Computed values

Compound  System  Functional  Remark  Result
aqueous conversion of [V(C2O4)(H2O)4]⁺ (octahedral, triplet, ligand bound by 2 carboxyl O) to [V(C2O4)(H2O)5]⁺ (capped trigonal prismatic, triplet, ligand bound by 2 carboxyl O)  balanced by liquid water; ligand, in any protonation state: oxalate  r2SCAN-D4/SMD//B3LYP-D4 with no outer waters  not checked against measurements  change in standard Gibbs free energy at 25 °C 13.2 kJ/mol
Si0.5Ge0.5(100), with OH on each dimer's Si and H on its Ge, on alternate sides of the row  N atom (in N2, which has no bond to the surface; bonded to N; accepting an H bond from O; one of 2 alike) of reacted N2O (split into N2 (with no bond to the surface) and O (on Si)), coverage 0.82 per nm²  r2SCAN on r2SCAN+rVV10 geometries  one random arrangement of the alloy; other products may be lower  initial-state Bader charge of N (no core hole) -0.23 e